First-principles data

BP (R3m), temperature: 300; r2SCAN; c-axis lattice thermal conductivity at room temperature from the Boltzmann transport equation with r2SCAN 318.89 W/(m K); vs measured: BP (zincblende, F-43m): thermal conductivity 4.6 W/(cm K)
ZnCN2 (R-3m), temperature: 300; r2SCAN; c-axis lattice thermal conductivity at room temperature from the Boltzmann transport equation with r2SCAN 7.45 W/(m K)
GeAsP (Pbam), temperature: 300; r2SCAN+rVV10; c-axis lattice thermal conductivity at room temperature from the Boltzmann transport equation with r2SCAN 38.30 W/(m K)
GaHg2AgTe4 (Pmn21), temperature: 300; r2SCAN+rVV10; c-axis lattice thermal conductivity at room temperature from the Boltzmann transport equation with r2SCAN 0.47 W/(m K)